Calculated properties

Al(C2H5)3 adsorbed on Al-terminated RuAl(100) precovered with 2.5 (EtCp) per nm² (1.61 nm² cell) was studied in rev-vdW-DF2, where its longest intra-adsorbate Al-C bond length equals 2.00 Å and its adsorbate C–C bond length equals 1.54 Å.